Relaxed structures from a DFT study of BCl3 adsorbed on TiN(111), with a full layer of F in the places of the next N

They can include metastable forms and reference structures, such as a clean host or a free molecule. Learned potentials proposed many of the starting structures, and made any amorphous part.

A slab (BCl3F12N36O12Ti48), relaxed in r2SCAN+rVV10 with the first 48 atoms held:
112
Lattice="10.3475 0 0 -5.1737 8.9612 0 0 0 30" pbc="T T F"
O 1.725 0 5
O 6.898 0 5
O -0.862 1.494 5
O 4.311 1.494 5
O 1.725 2.987 5
O 6.898 2.987 5
O -0.862 4.481 5
O 4.311 4.481 5
O -3.449 5.974 5
O 1.725 5.974 5
O -0.862 7.468 5
O 4.311 7.468 5
Ti 3.449 0 5.95
Ti 8.623 0 5.95
Ti 0.862 1.494 5.95
Ti 6.036 1.494 5.95
Ti -1.725 2.987 5.95
Ti 3.449 2.987 5.95
Ti 0.862 4.481 5.95
Ti 6.036 4.481 5.95
Ti -1.725 5.974 5.95
Ti 3.449 5.974 5.95
Ti -4.311 7.468 5.95
Ti 0.862 7.468 5.95
N 0 0 7.17
N 5.174 0 7.17
N 2.587 1.494 7.17
N 7.761 1.494 7.17
N 0 2.987 7.17
N 5.174 2.987 7.17
N -2.587 4.481 7.17
N 2.587 4.481 7.17
N 0 5.974 7.17
N 5.174 5.974 7.17
N -2.587 7.468 7.17
N 2.587 7.468 7.17
Ti 1.725 0 8.389
Ti 6.898 0 8.389
Ti -0.862 1.494 8.389
Ti 4.311 1.494 8.389
Ti 1.725 2.987 8.389
Ti 6.898 2.987 8.389
Ti -0.862 4.481 8.389
Ti 4.311 4.481 8.389
Ti -3.449 5.974 8.389
Ti 1.725 5.974 8.389
Ti -0.862 7.468 8.389
Ti 4.311 7.468 8.389
N 3.452 0.005 9.635
N 8.629 0.001 9.625
N 0.863 1.494 9.618
N 6.034 1.499 9.625
N -1.722 2.992 9.635
N 3.455 2.988 9.625
N 0.86 4.486 9.625
N 6.037 4.481 9.617
N -1.718 5.975 9.625
N 3.452 5.979 9.635
N -4.314 7.474 9.625
N 0.862 7.468 9.617
Ti 0.008 0.015 10.873
Ti 2.573 1.508 10.873
Ti 7.754 1.48 10.868
Ti 0.019 2.982 10.872
Ti 5.182 3.002 10.872
Ti 2.579 4.467 10.868
Ti 7.747 4.494 10.872
Ti 0.008 5.989 10.873
Ti 5.192 5.969 10.872
Ti -2.594 7.455 10.867
Ti 2.573 7.481 10.871
Ti 0.018 8.956 10.872
N 1.723 2.985 12.034
N 6.897 5.971 12.031
N 1.723 8.959 12.031
N 1.714 0.006 12.095
N -0.852 1.487 12.096
N 4.317 1.503 12.113
N 6.887 2.993 12.094
N -0.857 4.49 12.116
N 4.322 4.474 12.093
N 1.714 5.98 12.095
N -0.851 7.461 12.093
N 4.318 7.478 12.113
Ti 8.561 0.023 13.18
Ti 0.891 1.541 13.179
Ti 6.088 1.452 13.179
Ti 3.388 3.012 13.18
Ti 8.608 2.966 13.171
Ti 0.916 4.441 13.181
Ti 6.062 4.53 13.177
Ti -1.787 6.002 13.18
Ti 3.438 5.953 13.171
Ti -4.257 7.426 13.18
Ti 0.891 7.518 13.177
Ti -1.736 8.938 13.171
F 0.001 0.001 14.351
F 5.156 0.011 14.434
F 2.611 1.483 14.43
F -0.022 3.001 14.441
F 5.178 2.992 14.355
F -2.57 4.474 14.43
F 0.002 5.983 14.351
F 5.156 5.986 14.434
F 2.605 7.457 14.434
F 7.771 1.511 14.476
F 2.605 4.502 14.477
F -2.576 7.49 14.482
Cl 0.819 1.5 17.277
B -0.049 3.01 17.297
Cl 8.559 3.013 17.35
Cl 0.824 4.516 17.296

A slab (BCl3F12N36O12Ti48), relaxed in r2SCAN+rVV10 with the first 48 atoms held:
112
Lattice="10.3475 0 0 -5.1737 8.9612 0 0 0 30" pbc="T T F"
O 1.725 0 5
O 6.898 0 5
O -0.862 1.494 5
O 4.311 1.494 5
O 1.725 2.987 5
O 6.898 2.987 5
O -0.862 4.481 5
O 4.311 4.481 5
O -3.449 5.974 5
O 1.725 5.974 5
O -0.862 7.468 5
O 4.311 7.468 5
Ti 3.449 0 5.95
Ti 8.623 0 5.95
Ti 0.862 1.494 5.95
Ti 6.036 1.494 5.95
Ti -1.725 2.987 5.95
Ti 3.449 2.987 5.95
Ti 0.862 4.481 5.95
Ti 6.036 4.481 5.95
Ti -1.725 5.974 5.95
Ti 3.449 5.974 5.95
Ti -4.311 7.468 5.95
Ti 0.862 7.468 5.95
N 0 0 7.17
N 5.174 0 7.17
N 2.587 1.494 7.17
N 7.761 1.494 7.17
N 0 2.987 7.17
N 5.174 2.987 7.17
N -2.587 4.481 7.17
N 2.587 4.481 7.17
N 0 5.974 7.17
N 5.174 5.974 7.17
N -2.587 7.468 7.17
N 2.587 7.468 7.17
Ti 1.725 0 8.389
Ti 6.898 0 8.389
Ti -0.862 1.494 8.389
Ti 4.311 1.494 8.389
Ti 1.725 2.987 8.389
Ti 6.898 2.987 8.389
Ti -0.862 4.481 8.389
Ti 4.311 4.481 8.389
Ti -3.449 5.974 8.389
Ti 1.725 5.974 8.389
Ti -0.862 7.468 8.389
Ti 4.311 7.468 8.389
N 3.455 0.001 9.625
N 8.626 0.005 9.635
N 0.86 1.499 9.625
N 6.036 1.494 9.617
N -1.719 2.988 9.625
N 3.452 2.992 9.635
N 0.863 4.481 9.617
N 6.034 4.486 9.625
N -1.722 5.979 9.635
N 3.455 5.975 9.625
N -4.311 7.469 9.617
N 0.86 7.474 9.625
Ti 5.183 0.015 10.874
Ti 2.579 1.48 10.867
Ti 7.747 1.507 10.872
Ti 0.009 3.002 10.873
Ti 5.192 2.982 10.872
Ti 2.573 4.494 10.873
Ti 7.753 4.468 10.868
Ti 0.018 5.969 10.872
Ti 5.182 5.989 10.873
Ti -2.601 7.481 10.872
Ti 2.579 7.455 10.867
Ti -5.156 8.956 10.873
N 6.897 2.984 12.033
N 1.723 5.972 12.033
N -3.451 8.959 12.033
N 6.888 0.006 12.095
N -0.856 1.504 12.114
N 4.322 1.486 12.094
N 1.714 2.994 12.094
N -0.851 4.475 12.094
N 4.317 4.49 12.114
N 6.886 5.98 12.094
N -0.857 7.477 12.115
N 4.322 7.461 12.095
Ti 3.386 0.026 13.181
Ti 0.917 1.454 13.181
Ti 6.064 1.542 13.178
Ti 3.437 2.964 13.172
Ti 8.562 3.014 13.18
Ti 6.089 4.438 13.181
Ti 0.89 4.53 13.178
Ti -1.739 5.953 13.171
Ti 3.388 5.998 13.179
Ti 0.913 7.426 13.18
Ti -4.283 7.515 13.178
Ti 3.437 8.942 13.17
F 5.175 0.004 14.353
F 10.33 0.015 14.43
F 7.783 1.488 14.43
F 0.003 2.993 14.355
F 5.157 2.997 14.434
F 2.609 4.468 14.431
F -0.024 5.986 14.43
F 5.178 5.976 14.352
F -2.569 7.458 14.434
F 2.599 1.514 14.482
F -2.575 4.502 14.481
F 2.599 7.489 14.487
Cl 6.951 0.04 17.335
Cl 1.656 5.989 17.316
Cl 4.327 7.388 17.323
B 2.587 7.46 17.313

A slab (BCl3F12N36O12Ti48), relaxed in rev-vdW-DF2 with the first 48 atoms held:
112
Lattice="10.362 0 0 -5.181 8.9737 0 0 0 30.042" pbc="T T F"
O 1.727 0 5.007
O 6.908 0 5.007
O -0.863 1.496 5.007
O 4.317 1.496 5.007
O 1.727 2.991 5.007
O 6.908 2.991 5.007
O -0.863 4.487 5.007
O 4.317 4.487 5.007
O -3.454 5.982 5.007
O 1.727 5.982 5.007
O -0.863 7.479 5.007
O 4.317 7.479 5.007
Ti 3.454 0 5.958
Ti 8.635 0 5.958
Ti 0.863 1.496 5.958
Ti 6.045 1.496 5.958
Ti -1.727 2.991 5.958
Ti 3.454 2.991 5.958
Ti 0.863 4.487 5.958
Ti 6.045 4.487 5.958
Ti -1.727 5.982 5.958
Ti 3.454 5.982 5.958
Ti -4.317 7.479 5.958
Ti 0.863 7.479 5.958
N 0 0 7.18
N 5.181 0 7.18
N 2.591 1.496 7.18
N 7.772 1.496 7.18
N 0 2.991 7.18
N 5.181 2.991 7.18
N -2.591 4.487 7.18
N 2.591 4.487 7.18
N 0 5.982 7.18
N 5.181 5.982 7.18
N -2.591 7.479 7.18
N 2.591 7.479 7.18
Ti 1.727 0 8.401
Ti 6.908 0 8.401
Ti -0.863 1.496 8.401
Ti 4.317 1.496 8.401
Ti 1.727 2.991 8.401
Ti 6.908 2.991 8.401
Ti -0.863 4.487 8.401
Ti 4.317 4.487 8.401
Ti -3.454 5.982 8.401
Ti 1.727 5.982 8.401
Ti -0.863 7.479 8.401
Ti 4.317 7.479 8.401
N 3.459 0.001 9.639
N 8.637 0.004 9.647
N 0.862 1.501 9.639
N 6.045 1.496 9.633
N -1.722 2.992 9.639
N 3.456 2.995 9.647
N 0.864 4.488 9.633
N 6.043 4.492 9.639
N -1.725 5.986 9.647
N 3.459 5.984 9.639
N -4.317 7.479 9.633
N 0.862 7.483 9.639
Ti 5.188 0.012 10.887
Ti 2.585 1.486 10.881
Ti 7.76 1.506 10.884
Ti 0.007 3.003 10.886
Ti 5.196 2.987 10.884
Ti 2.579 4.497 10.885
Ti 7.766 4.477 10.881
Ti 0.015 5.978 10.885
Ti 5.188 5.995 10.887
Ti -2.602 7.489 10.884
Ti 2.584 7.468 10.88
Ti -5.166 8.969 10.884
N 6.899 0.005 12.108
N -0.859 1.503 12.127
N 4.326 1.491 12.108
N 1.719 2.997 12.109
N 6.907 2.99 12.059
N -0.855 4.483 12.108
N 4.322 4.495 12.126
N 1.726 5.981 12.059
N 6.899 5.987 12.108
N -0.859 7.486 12.126
N 4.326 7.473 12.108
N -3.454 8.972 12.059
Ti 3.404 0.02 13.197
Ti 0.907 1.463 13.195
Ti 6.066 1.535 13.195
Ti 3.444 2.974 13.192
Ti 8.585 3.013 13.195
Ti 0.886 4.526 13.196
Ti 6.086 4.454 13.197
Ti -1.737 5.965 13.192
Ti 3.405 6.003 13.197
Ti 0.905 7.445 13.197
Ti -4.295 7.517 13.195
Ti 3.443 8.954 13.19
F 5.184 0.004 14.402
F 0 2.993 14.399
F 5.183 5.987 14.402
F 10.347 0.012 14.462
F 2.603 1.51 14.5
F 7.789 1.49 14.461
F 5.169 3.002 14.467
F -2.585 4.505 14.5
F 2.605 4.481 14.466
F -0.013 5.992 14.466
F -2.576 7.473 14.466
F 2.597 7.49 14.501
B -0.864 1.543 17.433
Cl 0.883 1.543 17.417
Cl -1.737 3.056 17.416
Cl 8.624 0.03 17.463

A slab (BCl3F12N36O12Ti48), relaxed in vdW-DF2 with the first 48 atoms held:
112
Lattice="10.6041 0 0 -5.3021 9.1834 0 0 0 30.744" pbc="T T F"
O 1.768 0 5.124
O 7.069 0 5.124
O -0.883 1.531 5.124
O 4.418 1.531 5.124
O 1.768 3.061 5.124
O 7.069 3.061 5.124
O -0.883 4.592 5.124
O 4.418 4.592 5.124
O -3.535 6.122 5.124
O 1.768 6.122 5.124
O -0.883 7.653 5.124
O 4.418 7.653 5.124
Ti 3.534 0 6.098
Ti 8.837 0 6.098
Ti 0.883 1.531 6.098
Ti 6.186 1.531 6.098
Ti -1.768 3.061 6.098
Ti 3.534 3.061 6.098
Ti 0.883 4.592 6.098
Ti 6.186 4.592 6.098
Ti -1.768 6.122 6.098
Ti 3.534 6.122 6.098
Ti -4.418 7.653 6.098
Ti 0.883 7.653 6.098
N 0 0 7.348
N 5.302 0 7.348
N 2.651 1.531 7.348
N 7.953 1.531 7.348
N 0 3.061 7.348
N 5.302 3.061 7.348
N -2.651 4.592 7.348
N 2.651 4.592 7.348
N 0 6.122 7.348
N 5.302 6.122 7.348
N -2.651 7.653 7.348
N 2.651 7.653 7.348
Ti 1.768 0 8.597
Ti 7.069 0 8.597
Ti -0.883 1.531 8.597
Ti 4.418 1.531 8.597
Ti 1.768 3.061 8.597
Ti 7.069 3.061 8.597
Ti -0.883 4.592 8.597
Ti 4.418 4.592 8.597
Ti -3.535 6.122 8.597
Ti 1.768 6.122 8.597
Ti -0.883 7.653 8.597
Ti 4.418 7.653 8.597
N 3.539 0.001 9.861
N 8.839 0.003 9.868
N 0.883 1.535 9.861
N 6.186 1.531 9.856
N -1.763 3.062 9.861
N 3.537 3.065 9.868
N 0.884 4.593 9.856
N 6.184 4.596 9.861
N -1.765 6.126 9.868
N 3.539 6.123 9.861
N -4.418 7.654 9.856
N 0.882 7.657 9.861
Ti 5.308 0.011 11.14
Ti 2.646 1.522 11.134
Ti 7.943 1.54 11.137
Ti 0.006 3.072 11.138
Ti 5.316 3.057 11.137
Ti 2.641 4.601 11.138
Ti 7.948 4.583 11.134
Ti 0.013 6.118 11.138
Ti 5.308 6.133 11.14
Ti 2.646 7.644 11.133
Ti -2.661 7.663 11.137
Ti -5.288 9.179 11.137
N 7.063 0.004 12.39
N -0.88 1.536 12.407
N 4.425 1.528 12.39
N 1.762 3.066 12.39
N 7.068 3.059 12.357
N -0.877 4.59 12.39
N 4.421 4.598 12.407
N 1.766 6.121 12.358
N 7.064 6.127 12.39
N 4.426 7.649 12.39
N -0.88 7.659 12.407
N -3.535 9.181 12.357
Ti 3.497 0.018 13.501
Ti 0.921 1.508 13.498
Ti 6.2 1.559 13.5
Ti 3.526 3.045 13.497
Ti 8.799 3.082 13.498
Ti 0.9 4.62 13.5
Ti 6.22 4.569 13.501
Ti -1.777 6.107 13.497
Ti 3.497 6.141 13.501
Ti 0.918 7.63 13.501
Ti -4.402 7.68 13.5
Ti 3.524 9.165 13.493
F 5.304 0.003 14.725
F 0 3.061 14.721
F 5.303 6.125 14.725
F 10.594 0.011 14.766
F 2.661 1.541 14.804
F 7.967 1.527 14.766
F 5.294 3.07 14.772
F -2.647 4.606 14.804
F 2.662 4.588 14.771
F -0.009 6.13 14.771
F -2.64 7.651 14.772
F 2.655 7.661 14.805
Cl 8.857 0.034 17.745
B -0.867 1.557 17.738
Cl 0.893 1.557 17.731
Cl -1.746 3.082 17.731
